Simulation summary

crystal, symmetry, case, functional, result, observed
FeAlBO₄, "Pnma, no. 62", element: Fe, r2SCAN+U+V (U and V by linear response), largest atomic magnetic moment from r²SCAN+U+V 3.49 μ_B, -
BaSr2Mn3O9, P4/mmm, -, r2SCAN+U, maximum local magnetic moment 2.52 μ_B; saturation magnetisation μ_0M_s 0.00 T; min(E_non-FM) − EFM -37.1 meV per magnetic atom, -
Au₂O(BO₃), "C2/m, no. 12", -, r2SCAN+rVV10, magnetic moment 0.00 μB per atom, -
Sc₂C, "R3̄m, no. 166", -, r²SCAN, D_calc 3.18 g/cm³; energy relative to the most stable decomposition products -80 meV per atom; cohesive energy per atom 5.80 eV per atom; electronic DOS g(EF) 0.54 per eV per atom, -
Sc₂SbS₃Br₃, "P2₁/m, no. 11", -, HSE06, calculated minimum vertical gap between the valence and conduction bands 2.48 eV, -
NiFe₂OF₆, "C2/c, no. 15", -, r2SCAN+U, volume per atom 11.4 A^3/atom, -
Li₂MnO₂, "Immm, no. 71", -, HSE06, maximum local magnetic moment 2.64 μ_B; saturation magnetisation μ_0M_s 0.00 T; min(E_non-FM) − EFM -61 meV per magnetic atom, -
Li₂CaHfO₄, "I4̄m2, no. 119", -, PBEsol, volume per atom 11.6 A^3/atom, -
Ca₂CoGaO₅, "C2, no. 5", -, r²SCAN, calculated minimum vertical gap between the valence and conduction bands 0.54 eV, -
Rh2PbBi3, Pm, -, r²SCAN, magnetic moment 0.00 μB per atom, -
Mg2Cd2SeS3, Pmc21, -, r2SCAN+rVV10, magnetic moment 0.00 μB per atom, -
CaPb₃, "Pm3̄m, no. 221", -, PBE, formation enthalpy -0.33 eV per atom, -
Nb5B12, R-3m, no spin, r²SCAN, D_calc 6.11 g/cm³; cohesive energy per atom 6.98 eV per atom; electronic DOS g(EF) 0.125 per eV per atom, -
Ga₃O₃N, "R3̄m, no. 166", -, r2SCANh, volume per atom 10.1 A^3/atom, -
Zn2GaPN4, Pc, -, r2SCANh, magnetic moment 0.00 μB per atom, -
ZrTiO₄, "I4̄2m, no. 121", NM calculation, r²SCAN, D_calc 5.36 g/cm³; cohesive energy per atom 7.04 eV per atom, "ZrTiO4 (orthorhombic, Pbcn): density = 5.15 g/cm³ (theoretical density from unit cell)"
Rb₂LiScCl₆, "Fm3̄m, no. 225", -, r2SCAN+rVV10, calculated bandgap energy 4.22 eV, -
LiNi₄O₄F, "I4/mmm, no. 139", -, r2SCAN+U, maximum local magnetic moment 1.66 μ_B; saturation magnetisation μ_0M_s 0.00 T; min(E_non-FM) − EFM -100 meV per magnetic atom, -
Ba12Ni2Sn3, I4/mmm, -, r²SCAN, volume per atom 42.5 A^3/atom, -
SrAlSn, "P6̄m2, no. 187", -, r²SCAN, D_calc 4.41 g/cm³; energy relative to the most stable decomposition products 21 meV per atom; cohesive energy per atom 3.39 eV per atom; electronic DOS g(EF) 0.36 per eV per atom, -
RuRh₆B₃, "P6₃mc, no. 186", NM calculation, r²SCAN, volume per atom 11.6 A^3/atom, -
NbSb, P63/mmc, -, r²SCAN, B0 129 GPa, -
MnSn2, I4/mcm, -, PBE, D_calc 8.04 g/cm³; energy relative to the most stable decomposition products 33 meV per atom; cohesive energy per atom 3.38 eV per atom; electronic DOS g(EF) 0.60 per eV per atom, -
Ba3FeO4, P63/m, -, HSE06, calculated bandgap energy 3.21 eV, -